DFT results

Compound; System; Method; Remark; Transition-state energy (relative to the separated reactants) [eV]; Activation barrier (from the adsorbed state) [eV]; Reaction energy (from the separated reactants to the adsorbed products) [eV]; Reaction energy (from the separated reactants to the separated products) [eV]
a-SiO2 (4.1 OH/nm²); "reaction O-[C4H12NSi]* + Hf(NMe2)4 → O-Hf(NMe2)3* + [C4H12NSi]NMe2 (Hf(NMe2)4 = tetrakis(dimethylamido)hafnium) at a full inhibitor layer of bis(dimethylamino)dimethylsilane (bound by SiMe2(NMe2)2 + H* → SiC4H12N* + C2H7N; 2.1 per nm²), A = 1.45 nm² per cell"; ωB97M-V//r²SCAN+rVV10; "not checked against measurements; one patch of a glass that a learned potential made; the slab has a lower form"; 0.86; 1.71; -0.48; -0.46